[r2SCAN] VTiH4 in R-3m: mass density = 4.18 g/cm3, energy above the lowest-energy combination of other phases = 19 meV atom⁻¹, cohesive energy (E_coh) = 3.51 eV/atom, density of states at the Fermi level = 0.40 per eV per atom
[HSE06] HgMg4Se5 in R3m: net magnetization = 0.0 μB/atom
[r2SCAN] Cu3AgSe3 in R-3: mass density = 6.66 g/cm3, energy above the lowest-energy combination of other phases = 36 meV atom⁻¹, cohesive energy (E_coh) = 3.31 eV/atom, density of states at the Fermi level = 0.65 per eV per atom
[r2SCAN] orthorhombic Fe3B in Pnma, (001) surface: surface energy γ = 2.6 J/m^2
[r2SCAN+U] Fe2Sr3O5 in Immm: atomic volume = 15 Å3/atom
[HSE06 fit to orders, Monte Carlo] orthorhombic LaFeO3 in Pnma: Néel temperature TN from a fit to HSE06 energies of magnetic orderings = 557 K; vs measured: Néel temperature 738 K (perovskite, Fe sublattice ordering, slightly canted)
[HSE06] CsTe2S4 in P21/c: calculated direct gap Eg^dir = 1.53 eV, calculated band gap including spin-orbit coupling = 1.52 eV
[AFQMC on the volume (with the RPA's size correction and r2SCAN's curve)] Al2ScCON in R-3m: bulk modulus K calculated with AFQMC = 188.4 GPa, AFQMC equilibrium volume = 11.18 Å3/atom
[HSE06] Ba3GdRu2O9 in P63/mmc: calculated direct gap Eg^dir = 1.54 eV
[r2SCAN] Ni3Fe2 in I4/mmm: mass density = 8.66 g/cm3, energy above the lowest-energy combination of other phases = 31 meV atom⁻¹, cohesive energy (E_coh) = 4.74 eV/atom, density of states at the Fermi level = 0.62 per eV per atom
[PBEsol] In2Co (010) surface in Fddd, nonmagnetic calculation: work function Φ = 4.2 eV
[r2SCAN] Ni8YCa3 in R3m: formation energy = -0.2 eV/atom
[r2SCAN] Pt2MgSi2 (111) surface in P4/nmm: surface energy γ = 0.9 J/m^2
[r2SCAN+rVV10] Cd2SrAs2 in P-3m1: net magnetization = 0.0 μB/atom
[HSE06] ClF5 in Cmc21: calculated direct gap Eg^dir = 5.33 eV
[r2SCAN+U] cryolite-type Na3CuF6 in P21/c: elastic shear modulus = 28 GPa, Young's modulus = 72 GPa